DFT results

Calculations on a surface Mg atom (bonded to 5 O; level with the surface's top heavy atom; one of 16 alike) of bare MgO(100) surface with r2SCAN ΔSCF on r2SCAN+rVV10 geometries (remark: its calibration, in a metal, may not carry over) yield a Mg 2p3/2 ionization potential (IP, relative to vacuum, aligned to one experimental line) of 53.87 eV.